| crystal | space group | theory | remark | result |
|---|---|---|---|---|
| AlGa₂AsTe₃ | Cm | DFT (PBEsol) | without LO-TO splitting | highest optical phonon frequency at Γ 360 cm-1 |
| Ti₂ZrSi₂ | P4/mbm | PET-OMAD-S (machine-learned potential) | - | G_VRH 94.51 GPa; Hill-averaged Young's modulus 228.8 GPa; C11 291.0 GPa; C12 57.42 GPa; C13 75.62 GPa; C33 197.4 GPa |